DFT results

We ran DFT (PBE) on a (0001) surface slab of Ge3N4 (about 8 Å thick, with arsenic in place of the outermost nitrogen) and found that its ionization potential (IP) is 5.51 eV.